formula, space group, case, theory, result
ZrMoCN, No. 156, -, DFT (LDA), density of states within about 0.2 eV of the Fermi level 0.377 states/eV per atom; mean Fermi velocity 3.766 10⁵ m/s
RhPtNi3Al10, Pm, -, MACE-MPA-0 (machine-learned potential), lowest optical phonon at the zone centre (negative if imaginary) 37.08 cm⁻¹
GaAl3O6, No. 146, on the lattice of ScAl3O6, DFT (r2SCAN), electron effective mass 0.37 m_e
LuTaO4, No. 115, -, DFT (PBE), hole mass (harmonic mean over directions) 1.475 m_e